Computed values

| crystal | symmetry | functional | remark | ω_max(Γ) [cm⁻¹] |
|---|---|---|---|---|
| ZrNb3C4 | Pm-3m, No. 221 | DFT (PBEsol) | without LO-TO splitting | 657 |